First-principles data

Crystal, Space group, Functional, Remark, Result
TiNbMoSi₅, P4/mmm, hybrid DFT (HSE06), -, lowest q = 0 optical phonon frequency ν_opt (minus sign if imaginary) -125.2 cm-1
Ti₆AlGaC₂, Fm3̄m, r²SCAN+rVV10, doubtful: it includes the strain energy of another functional's geometry, ΔE_mix vs. Pm3̄m Ti₃AlC and Pm3̄m Ti₃GaC 0.623 meV atom⁻¹